Simulation summary

DFT-r2SCAN predicts that orthorhombic Ca₆CuIn₅ (Cmmm) has an electrons per atom (filled shells, Cu 3d) of 9.9, a band centre from the Fermi level (filled shells, Cu 3d) of -2.46 eV, an electrons per atom (filled shells, In 5s) of 1.6, a band centre from the Fermi level (filled shells, In 5s) of -5.28 eV, an electrons per atom (filled shells, In 5p) of 2.8 and a band centre from the Fermi level (filled shells, In 5p) of -1.55 eV. DFT-r2SCAN gives cubic K₂LaNpO₆ (Fm3̄m) an electrons per atom (filled shells, K 3p) of 6.0, a band centre from the valence band top (filled shells, K 3p) of -12.11 eV, an electrons per atom (filled shells, La 5d) of 1.1, a band centre from the valence band top (filled shells, La 5d) of -2.28 eV, an electrons per atom (filled shells, La 4f) of 0.3 and a band centre from the valence band top (filled shells, La 4f) of -1.30 eV. r2SCAN+rVV10 gives trigonal RbInThBr₆ (P3̄1c) an electrons per atom (filled shells, Th 5f) of 0.6, a band centre from the valence band top (filled shells, Th 5f) of -1.74 eV, an electrons per atom (filled shells, Br 4p) of 5.4 and a band centre from the valence band top (filled shells, Br 4p) of -2.05 eV. DFT-r2SCAN predicts that BaCu2Al (P63/mmc) has an electrons per atom (filled shells, Ba 5p) of 6.0, a band centre from the Fermi level (filled shells, Ba 5p) of -14.07 eV, an electrons per atom (filled shells, Cu 3d) of 9.8, a band centre from the Fermi level (filled shells, Cu 3d) of -3.16 eV, an electrons per atom (filled shells, Al 3p) of 3.1 and a band centre from the Fermi level (filled shells, Al 3p) of -2.29 eV. DFT-r2SCAN predicts that rhombohedral lithium indium phosphate has an electrons per atom (filled shells, In 5s) of 0.5, a band centre from the valence band top (filled shells, In 5s) of -6.24 eV, an electrons per atom (filled shells, In 5p) of 0.8, a band centre from the valence band top (filled shells, In 5p) of -4.61 eV, an electrons per atom (filled shells, P 3p) of 1.1 and a band centre from the valence band top (filled shells, P 3p) of -4.78 eV. r2SCAN+U predicts that MnTeO4 (P21/c) has an electrons per atom (filled shells, O 2p) of 5.0 and a band centre from the valence band top (filled shells, O 2p) of -4.03 eV. DFT-r2SCAN gives tetragonal BaPtGa₃ (I4mm) an electrons per atom (filled shells, Ga 4p) of 2.2 and a band centre from the Fermi level (filled shells, Ga 4p) of -2.97 eV. r2SCAN+rVV10 gives monoclinic phosphorus (P2/m) an electrons per atom (filled shells, P 3p) of 3.3 and a band centre from the valence band top (filled shells, P 3p) of -4.46 eV. DFT-r2SCAN gives L11 PdAg (R-3m) an electrons per atom (filled shells, Pd 4d) of 9.4, a band centre from the Fermi level (filled shells, Pd 4d) of -2.12 eV, an electrons per atom (filled shells, Ag 4d) of 9.9 and a band centre from the Fermi level (filled shells, Ag 4d) of -4.41 eV. DFT-r2SCAN gives tetragonal Tl₃Zn₂F₇ (I4/mmm) an electrons per atom (filled shells, Tl 6s) of 1.9, a band centre from the valence band top (filled shells, Tl 6s) of -2.08 eV, an electrons per atom (filled shells, Tl 6p) of 0.5, a band centre from the valence band top (filled shells, Tl 6p) of -3.23 eV, an electrons per atom (filled shells, Zn 3d) of 10 and a band centre from the valence band top (filled shells, Zn 3d) of -3.72 eV. DFT-r2SCAN predicts that tetragonal ZrCo₄Sn₆ (I4̄2m) has an electrons per atom (filled shells, Sn 5p) of 2.7 and a band centre from the Fermi level (filled shells, Sn 5p) of -3.90 eV. DFT-r2SCAN predicts that orthorhombic Sc₂AgIn₃ (Pmm2) has an electrons per atom (filled shells, Sc 3d) of 1.9, a band centre from the Fermi level (filled shells, Sc 3d) of -1.45 eV, an electrons per atom (filled shells, Ag 4d) of 9.8, a band centre from the Fermi level (filled shells, Ag 4d) of -5.23 eV, an electrons per atom (filled shells, In 5s) of 1.1 and a band centre from the Fermi level (filled shells, In 5s) of -6.14 eV. r2SCAN+rVV10 gives monoclinic Ti₂SbSe₆ (C2/m) an electrons per atom (filled shells, Ti 3d) of 2.6, a band centre from the Fermi level (filled shells, Ti 3d) of -2.68 eV, an electrons per atom (filled shells, Sb 5s) of 1.7, a band centre from the Fermi level (filled shells, Sb 5s) of -9.50 eV, an electrons per atom (filled shells, Sb 5p) of 2.5 and an electrons per atom (filled shells, Se 4p) of 4.5. DFT-r2SCAN gives LiNbO3-type ZnSnO3 (R3c) an electrons per atom (filled shells, O 2p) of 5.1 and a band centre from the valence band top (filled shells, O 2p) of -2.46 eV. DFT-r2SCAN gives tetragonal ZrTa₄Mo₅ (P4/mmm) an electrons per atom (filled shells, Zr 4d) of 3.1, a band centre from the Fermi level (filled shells, Zr 4d) of -1.62 eV, an electrons per atom (filled shells, Ta 5d) of 3.9, a band centre from the Fermi level (filled shells, Ta 5d) of -2.03 eV, an electrons per atom (filled shells, Mo 4d) of 5.3 and a band centre from the Fermi level (filled shells, Mo 4d) of -1.86 eV. r2SCAN+rVV10 gives orthorhombic cesium tetrabromoaluminate (Pnma) an electrons per atom (filled shells, Cs 5p) of 6.0, a band centre from the valence band top (filled shells, Cs 5p) of -6.39 eV, an electrons per atom (filled shells, Al 3p) of 1.6, an electrons per atom (filled shells, Br 4p) of 5.5 and a band centre from the valence band top (filled shells, Br 4p) of -1.19 eV.